compound & symmetry & system & theory & remark & electron effective mass [m_e] \\
\hline
AlAuSiO4 & I-4, no. 82 & - & DFT-LDA & - & 0.43 \\
CdH12TeO9 & R3 & - & GGA-PBEsol & doubtful & 1.57 \\
pyrochlore Ta2Ca2O7 & - & +1% uniaxial deformation along [110] & r2SCAN meta-GGA & - & 0.71 \\
Na2LaSbSe4 & P2/m & - & r2SCAN-L & doubtful & 0.33 \\
Al4In2As5Sb & P3m1, no. 156 & (0001)-plane biaxial strain: -0.5% & r2SCAN meta-GGA & - & 0.10 \\
SnS2 & Fd-3m, no. 227 & at a pressure of 3 GPa & PBEsol+D3(BJ) & - & 0.32 \\
CB4Cl6O & R3m & - & optB86b-vdW & - & 2.85 \\
SrMg4O5 & C2/m & +4.5% biaxial strain in the (001) plane, other dimensions held & GGA-PBEsol & - & 0.31 \\